DFT results

AlN, (0001) thin film, thickness ~15 Å, In replacing the outermost Al atoms | HSE06@PBE | calculated minimum direct band gap: 1.242 eV
(11-20) In3PAsSb surface [No. 156], t_film = 8.7 Å | HSE06 | calculated minimum direct band gap: 1.547 eV
ordered GaSe0.75S0.25 [No. 8], atomically thin sheet, 2 layers thick | r2SCAN+D3(BJ) | calculated minimum direct band gap: 2.142 eV
(11-20) ScCdInO4 surface [No. 160], t_film = 6.8 Å | PBE0+D3(BJ)-ATM | calculated minimum direct band gap: 3.936 eV
(010) ordered In0.25Ga0.75As0.75Sb0.25 surface [No. 8], t_film = 10.4 Å | r2SCAN | calculated minimum direct band gap: 1.013 eV
(100) BeZnSnGeP4 surface [No. 82], t_film = 13.5 Å | HSE06 | calculated minimum direct band gap: 0.667 eV
(11-20) Cd2PCl surface [No. 156], t_film = 4.3 Å | HSE06 | calculated minimum direct band gap: 3.204 eV
(100) ordered Ge0.5Si0.5O2 surface [No. 113], t_film = 8.6 Å | HSE06@PBE | calculated minimum direct band gap: 4.869 eV
SnGeSeTe [R3m], (11-20) surface, 19.1 Å film | PBEsol | calculated minimum direct band gap: 0.477 eV
(11-20) SnSi2 surface [No. 156], 6.2 Å thick hydrogen-passivated film | HSE06@PBE | calculated minimum direct band gap: 2.062 eV
(001) RuPdSi2 surface [No. 4], t_film = 4.7 Å | PBE (remark: doubtful: the gap is so narrow that the bands may be crossed or inverted) | calculated minimum direct band gap: 0.401 eV
(10-10) hexagonal-diamond Ge surface [No. 194], 13.9 Å thick hydrogen-passivated film | LDA | calculated minimum direct band gap: 0.649 eV